Calculated properties

When an ordered monolayer of the thiol C11H25NS (R-SH → RS* + ½ H2, R = 11-aminoundecyl) on bare Ni(111) (4.81 molecules per nm², 1 per cell) is calculated with rev-vdW-DF2 (remark: this kind of calculation missed its lab check; such tilts were far too large), the polar angle of the tail axis measured from the substrate normal is 36 deg.
When a C atom (in C2H5Zn; bonded to 3 H and C) of the adsorbed product of the step O-H* + ZnEt2 → O-ZnEt* + C2H6 on Si0.5Ge0.5(100), with OH on each dimer's Si and H on its Ge, on alternate sides of the row (coverage 0.82 per nm²) is calculated with r2SCAN ΔSCF on r2SCAN+rVV10 geometries (remark: not checked against measurements; one random arrangement of the alloy; the product may have lower forms), the carbon 1s binding-energy shift relative to gas-phase Zn(C2H5)2 C bonded to 3 H and C is -0.66 eV, the initial-state part of the C 1s shift (relative to C bonded to 3 H and C in gaseous ZnEt2) is 0.61 eV and the final-state (screening) part of the C 1s shift relative to C bonded to 3 H and C in gaseous ZnEt2 is -1.27 eV.
When an In atom (neighbours O at 2.07, 2.08, 2.17, 2.23 and 2.24 Å; nearest metal Zn at 3.08 Å; 3.94 Å from the defect) at an O vacancy (charge +2; the missing O was bonded to 3 In and 1 Zn; nearest metals In at 2.0 Å, Zn at 2.3 Å, In at 2.4 Å, In at 2.7 Å and In at 3.5 Å) in a-In-Zn-O (cation ratio In:Zn = 1:3) is calculated with DFT (r2SCAN) (remark: such values missed their lab check, which had only other elements; a learned potential made the glass; includes a lasting rearrangement of the glass; the sign means little, as η is near 1), the ¹¹⁵In nuclear quadrupole coupling constant (C_Q) is 305 MHz and the EFG asymmetry parameter η is 0.93.
We ran r2SCAN+rVV10 on the removal of one surface atom as SiF(g) on 4H-SiC(000-1), with one H on each top C atom, after replacing 12.2 H per nm² by F (0.98 nm² cell) (remark: not checked against measurements; a rebuilt layer, which a real surface needn't reach; an upper bound; on the hexagonally stacked one of this polytype's two terraces) and found that its energy cost of removal at the easiest site found, with any ligands abstracted from the surface is 7.68 eV.
When an ordered monolayer of the amine C10H6F17N (R-NH2 → RNH2*, R = 1H,1H,2H,2H-perfluorodecyl) on bare (110) surface of NiAl (molecules packed at 3.46 per nm², 2 to a cell) is calculated with BEEF-vdW on rev-vdW-DF2 geometries (remark: not checked against measurements), the ΔE_rxn per molecule (vs uncoated surface + gas, negative if favourable) is -1.44 eV and the bare-substrate work function is 4.91 eV.
We ran LAK on r2SCAN geometries on F-43m GaSb with [Se_Sb] = 1.1×10²¹ cm⁻³ (6.25% of Sb sites) (periodic doping, neutral charge state, lattice vectors held at pristine r2SCAN+rVV10 values, SOC off) (remark: not checked against measurements) and found that its ΔE of the lowest split CBM level (doped minus undoped) is -0.392 eV, its spectral weight of the lowest level formed by splitting of the conduction band edge Ec is 83 %, its dopant-induced shift of the second-lowest CBM sublevel is 0.670 eV and its spectral weight of the first excited sublevel of the split conduction band minimum (CBM) is 11 %.
We ran PW6B95-D3(BJ)//ωB97X-D3(BJ) on the gas-phase ligand-exchange reaction ReCl5 + AlI3 → ReCl4I + AlClI2 (remark: not checked against measurements; strong spin-orbit coupling is left out) and found that its ΔHr(T = 298 K) is -27.3 kJ mol⁻¹.
We ran DFT (r2SCAN) on a Ge vacancy near the interface of HfO2 on Ge(001) (4.7 Å into the Ge from interface 1, the upper (001) face of Ge against HfO2, at a site bonded to 4 Ge, Fermi level at the VBM of Ge, against Ge) (remark: one site in one model; not checked against measurements) and found that its formation energy, charge state +2 is 3.66 eV, its formation energy, charge state +1 is 3.15 eV, its formation energy, charge state 0 is 2.73 eV and its formation energy, charge state -3 is 3.23 eV.
When H at an interstitial site next to a substitutional Mg impurity at the Al site (H_i–Mg_Al) in 2H-AlN (net magnetization 0 μB (q = 0), 1 μB (q = -1), metastable geometry for q = -1) is calculated with DFT (r2SCAN) (remark: one charge is never the lowest (negative U); one vibration describes it poorly; such values missed their lab check), the Huang–Rhys factor S for relaxation in charge state 0 from the geometry of charge state -1 is 19, the effective phonon energy at charge 0, 0/-1 configuration coordinate is 195 meV and the effective phonon energy at charge -1, 0/-1 configuration coordinate is 72 meV.
We ran harmonic transition-state theory on optB88-vdW//rev-vdW-DF2 on the reaction ScCp3* → ScCp2* + (Cp)* on Al/Sc-terminated Al3Sc(111) precovered with 2.5 CH3CH(CH2)CH3 per nm² (A = 2.03 nm²) (remark: the same calculation in rev-vdW-DF2 missed its lab check on clean surfaces' barriers; the barrier may be too high, as the path starts above the reactants' lowest state; any barrier to entering the layer is left out; only an estimate, as no saddle converged; may be too fast, as any rise to the separated fragments isn't counted) and found that its log10 of the reactive sticking probability at 300 °C, assuming no blocking by the layer is 0.0.
When H at an interstitial site next to a substitutional Cd impurity at the Ga site (H_i–Cd_Ga) in zincblende GaP (space group F-43m, no. 216) (lowest formation energy configuration for each q) is calculated with hybrid DFT (HSE06) (remark: the pair may not be bound; not checked against measurements), the (0/-2) defect level above the top of the valence band is 1.97 eV, the pressure coefficient of ε(0/-2) − EV is -17 meV/GPa and the linear pressure coefficient of E_CBM − ε(0/-2) is -3 meV/GPa.
We ran ωB97X-D3(BJ) on the transition state of the gas-phase protolysis SiH(N(CH3)2)3 + HCOOH → SiH(N(CH3)2)2(OCHO) + HN(CH3)2 (along the singlet reaction coordinate) and found that its distance between the H and N atoms of the bond being made is 1.16 Å and its BO_Mayer(H–N) of the forming bond is 0.60.
When a substitutional Ta impurity at the Hf site next to a substitutional C impurity at the O site (TaHf–CO) in baddeleyite-type HfO2 (charge -2, spin 1/2, on the O site with 4 Hf at a mean 2.20 Å, about C1 symmetry, nucleus: Hf with 7 O at 2.05 to 2.27 Å, 3.4 Å from the atom with the most spin) is calculated with PBEsol on HSE06 geometries (remark: hardly checked against measurements for such a metal; the isotropic part lacks core polarization), the ¹⁷⁷Hf Fermi contact hyperfine interaction is 11.0 MHz and the dipolar ¹⁷⁷Hf hyperfine coupling constant T (A∥ = a_iso + 2T) is -0.46 MHz.
We ran r2SCAN ΔSCF on HSE06 geometries on an O atom (bonded to 3 Hf at 1.99 to 2.05 Å; 2.8 Å from the defect's centre; 1.5 Å into the amorphous HfO2 from the SiO2/HfO2 interface nearest the channel's upper face) at an O vacancy (charge 0; 0.9 Å into the amorphous HfO2 from the SiO2/HfO2 interface nearest the channel's upper face) in a stack of Si(110)/SiO2/HfO2 stack (remark: atoms' shifts narrowly missed their lab check; one small model of the interface; includes this model's interface dipole) and found that its O 1s core-level shift relative to the mean binding energy inside the defect-free amorphous SiO2 on the channel's upper face is -1.75 eV.
We ran DFT (r2SCAN) on an O atom (bonded to 1 In and 2 Ga; 2.92 Å from the defect) at an O vacancy holding one H (charge -1; as H on metal; the missing O was bonded to 1 Ga and 3 Zn; nearest metals Zn at 1.6 Å, Zn at 1.8 Å, Ga at 1.9 Å, Zn at 2.0 Å and In at 3.4 Å) in a-InGaZnO4 (remark: not checked against measurements; a learned potential made the glass; metals trap two of the electrons, and in HSE06 such forms are almost never as stable as charge +1; without the cell's charged background, about 0.2 eV higher per unit of positive charge; with the core hole its sign may differ) and found that its O 1s BE shift (initial state only) vs. mean O BE of the defect-free film is -0.28 eV and its initial-state ΔBE(O 1s) vs. the same atom without the defect is 0.02 eV.
We ran rev-vdW-DF2 on Zn(C2H5)* + H* → Zn* + C2H6* on the Pt(111) surface and found that its Zn-C bond length in the transition state (breaking bond) is 2.15 Å, its length of the forming C-H bond in the transition state is 1.61 Å, its absolute value of the transition-state imaginary frequency, frozen slab is 913 cm⁻¹, its net QTAIM charge on the adsorbate in the transition state is 0.66 e and its ZPVE correction to the forward barrier height is -0.01 eV.
We ran r2SCAN-D4//rev-vdW-DF2 on solid Fe(C17H31Si)2 (C17H31Si has SMILES CC(C)[Si]([C-]1C=CC(C)(C)C=C1)(C(C)C)C(C)C) (molecular crystal, space group P-1, Z = 2 in the primitive cell) (remark: the same calculation in rev-vdW-DF2 missed its lab check on differences between like compounds) and found that its electronic energy change on sublimation (no vibrational terms) is 145.9 kJ mol⁻¹, its heat of sublimation at 298 K (approximated as static energy − 2RT) is 141.0 kJ mol⁻¹ and its van der Waals (D4) contribution to the static-lattice sublimation energy is 111.1 kJ mol⁻¹.
We ran DFT (r2SCAN) on the recoil ejection of SiO3 from the surface of bare β-Si3N4(10-10) after 2 N → 3 O substitution at 6.0 nm⁻² (whole-group outward normal kick of SiO3 (shared ligands counted), surface bonds 1 Si-O + 3 O-Si, Si depth 2.42 Å below the highest atom, 1.32 nm² cell at 0 K) (remark: on a coarse k-mesh that may miss the band edges) and found that its calculated electronic band gap of the surface slab before the recoil impulse is 4.75 eV.
When a surface O atom (bonded to 2 Cu, and to Si of the adsorbate; 0.1 Å above the adsorbate-free surface's top heavy atom) beside reacted Si2H6 (split into SiH3 (on Cu and O) and SiH3 (on Cu)) on clean (111) surface of Cu2O (at a coverage of 0.81/nm²) is calculated with PBEsol ΔSCF on r2SCAN+rVV10 geometries (remark: its lab check passed, but had no case like this; another termination may be more stable; the surface is metastable, as it has a lower form; includes a rearrangement of the slab; other products may be lower), the EB(O 1s) (adsorbate-free surface E_vac = 0, calibrated to one experimental line) is 536.39 eV and the O 1s chemical shift referenced to the substrate's own O 1s line is 0.38 eV.
When an excess chlorine atom in a-Mo2C (one amorphous cell, energetically most favourable site, Mo 2.34 Å, Mo 2.38 Å, Mo 2.38 Å, Mo 2.45 Å, Mo 2.95 Å nearby, zero-point energy excluded) is calculated with PBEsol on rescaled r2SCAN geometries (remark: not checked against measurements; the glass itself settled at a site, which makes this unsure; a site's energy may be too low, if the glass itself settled; a most stable site has a host atom moved to another place, and a lower one may have been missed; a learned potential made the glass), the energy change per atom on dissolving from Cl2 gas into the most stable site is 0.78 eV.
When a C atom (in a molecule with no bond to the surface; bonded to H, 2 C and Ru; one of 5 alike) of intact adsorbed (2,4-dimethylpentadienyl)(ethylcyclopentadienyl)ruthenium on (101)-oriented α-cristobalite SiO2 with a single-silanol surface concentration of 4.9 × 10¹⁴ cm⁻² (at a coverage of 0.61/nm²) is calculated with r2SCAN ΔSCF on r2SCAN+rVV10 geometries (remark: not checked against measurements), the core-level C 1s binding-energy shift (relative to C bonded to H, 2 C and Ru in gaseous Ru(EtCp)(dmpd), a mean over 5 such atoms) is 0.34 eV, the initial-state part of the C 1s shift (relative to C bonded to H, 2 C and Ru in gaseous Ru(EtCp)(dmpd), a mean over 5 such atoms) is 0.85 eV and the final-state (screening) part of the C 1s shift (relative to C bonded to H, 2 C and Ru in gaseous Ru(EtCp)(dmpd), a mean over 5 such atoms) is -0.51 eV.
When the reactant-side complex (gas-phase ligand exchange, WO(CH3)Cl3 + Al(CH3)3 → WO(CH3)2Cl2 + Al(CH3)2Cl) (calculated as a singlet) is calculated with PW6B95-D3(BJ)//ωB97X-D3(BJ) (ωB97X-V for some structures) (remark: not checked against measurements), the enthalpy relative to the separated reactants at 298 K is -44.7 kJ mol⁻¹.
When the band of the C-N stretch of N bonded to C and Mo (mixed with the Mo-N stretch of N bonded to C and Mo; the 3rd highest in wavenumber of 3 such; 2 modes per cell) at the reacting site after the step Si-H* + Mo(NtBu)2(NMe2)2 → Si-Mo(NtBu)2(NMe2)* + HNMe2 on Si(100)-(2×1), with one H on each dimer atom (1.2 nm² cell) is calculated with rev-vdW-DF2 (remark: the product may have lower forms), the intensity-weighted average harmonic wavenumber is 584 cm⁻¹.
When a substitutional Ca impurity at the Hf site (CaHf) in HfZrO4 (space group P-1, no. 2) (alloy with ordered site occupancies) is calculated with DFT (r2SCAN), the d_min(Ca–O), q = 0 is 2.21 Å, the off-centre displacement of the Ca atom at charge 0 is 0.15 Å, the d_min(Ca–O), q = -1 is 2.21 Å, the off-centre displacement of the Ca atom at charge -1 is 0.05 Å, the d_min(Ca–O), q = -2 is 2.20 Å and the off-centre displacement of the Ca atom at charge -2 is 0.05 Å.
We ran PBEsol on r2SCAN geometries on a recoil event initiated on the indium sublattice of InGaAs2 (CuAu-ordered zinc blende, PKA bonded to 4 As, 144-atom supercell, 0 K, recoil along [1 0.68 -0.52], 62° from the nearest bond direction, impact parameter 1.3 Å to the As atom 4.7 Å ahead, single trajectory at E_PKA = 10.9 eV) (remark: not checked against measurements) and found that its stored energy E_stored of the displacement damage after structural relaxation is 4.10 eV.
When an N atom (in H3N2; bonded to H and N, and to In of the surface) of the adsorbed product of the step N2H4 → NHNH2* + H* (N2H4 dissociates at a bond to H) on bare InAs(110) (coverage 0.64 per nm²) is calculated with HSE06 ΔSCF on r2SCAN+rVV10 geometries (remark: its lab check passed, but had no case like this; the product may have lower forms), the EB(N 1s) (adsorbate-free surface E_vac = 0, calibrated to one experimental line) is 402.49 eV.
We ran TASK on a Se vacancy with added 2 F near the interface of amorphous Al2O3 on monolayer WSe2 (d = 1.6 Å from interface 1 into ML WSe2) (remark: one site in one model; one charge is only metastable; the passivant doesn't stay bonded at the defect; the same calculation in HSE06 missed its lab check) and found that its thermodynamic charge transition level ε(-2/-3) relative to the valence band maximum of monolayer WSe2 is 1.51 eV.
When a substitutional Nb impurity at the Zr site next to a substitutional F impurity at the O site (NbZr–FO) in monoclinic ZrO2 (space group P21/c, no. 14) (charge +1, spin 1/2, on the O site with 3 Zr at a mean 2.09 Å, about C1 symmetry, nucleus: Zr with 7 O at 2.05 to 2.26 Å, 3.4 Å from the atom with the most spin) is calculated with DD-PBE0 on HSE06 geometries (remark: not checked against measurements), the ⁹¹Zr nuclear quadrupole coupling constant (NQCC) is -26.3 MHz.
When gaseous SiMe2(NEt2) (name: (diethylamido)dimethylsilicon) is calculated with binary-encounter-Bethe (BEB) theory on G0W0 levels//ωB97X-D3(BJ) (remark: not checked against measurements), the σ_ion (total, electron impact, 50 eV) is 23.7 Å², the σ_ion (total, electron impact, 70 eV) is 24.7 Å², the σ_ion (total, electron impact, 100 eV) is 23.8 Å², the σ_ion (total, electron impact, 200 eV) is 18.5 Å², the σ_ion (total, electron impact, 500 eV) is 10.6 Å² and the σ_ion (total, electron impact, 1000 eV) is 6.40 Å².
When a substitutional vanadium impurity at the Zn site in MgZnSe2 (space group P-4m2, no. 115) (alloy with ordered site occupancies) is calculated with DD-RSH-CAM (remark: this method missed its lab check on levels), the emission FWHM at room temperature for electron capture in charge state +1 is 0.42 eV.
We ran HSE06 on r2SCAN geometries on a Zn atom (bonded to 4 O at 1.91 to 2.10 Å) in a-In-Zn-O (cation ratio In:Zn = 1:1) (quenched, defect-free, sample ID 7) (remark: such values missed their lab check; a learned potential made the glass) and found that its ⁶⁷Zn quadrupole coupling constant (C_Q) is 25.4 MHz.
We ran r2SCAN-D4/SMD//B3LYP-D4 on Si-H oxidation in Si(SiH3)(OH)2-H by H2O2 with F⁻ in water (Si cluster model) (+3 explicit H2O, [preassociated etchant] = 1 M, stepwise oxidation) (remark: this method missed its lab check) and found that its largest free energy barrier at 25 °C measured from the reactants or any preceding minimum is 84.6 kJ mol⁻¹ and its lg(k/s⁻¹) per bond from Eyring theory at 25 °C and c(preassociated etchant) = 1 mol/L is -2.0.